Simulation summary

When a surface O atom (bonded to Si, and to Ru of the adsorbate; 0.5 Å below the adsorbate-free surface's top heavy atom; one of 2 alike) beside the adsorbed product of the step O-H* + O-Ru(C5H5)* → (O)2Ru* + CpH (earlier: RuCp2 binds at O-H and loses Cp as CpH) on a-SiO2 (4.1 OH/nm²) (surface coverage 0.69 nm⁻²) is calculated with r2SCAN on r2SCAN+rVV10 geometries (remark: one small patch, and a learned potential made the glass; the surface is metastable, as it has a lower form; the product may have lower forms), the net Bader charge of the oxygen atom in the ground state is -1.32 e, the Bader charge on O in the core-hole state, including the charge of the hole is -0.79 e, the m_spin at the O site (ground state) is 0.18 Bohr magnetons, the spin magnetic moment localised on the oxygen site with the core-level vacancy present is 0.05 Bohr magnetons and the range of initial-state O 1s core-level shifts among like atoms (max − min) is 0.12 eV.